Computed values

amorphous InGaZnO4 of low density (4.75 g/cm³), O atom (bonded to 2 In and 1 Zn; 2.74 Å from the defect) at an O vacancy holding one H (charge +1; as H on metal; the missing O was bonded to 2 In and 1 Zn; nearest metals In at 1.7 Å, In at 2.4 Å, Ga at 3.1 Å, Zn at 3.3 Å and In at 3.6 Å) by LAK on r2SCAN geometries (remark: such values missed their lab check; a learned potential made the glass) → NQCC C_Q for ¹⁷O 4.64 MHz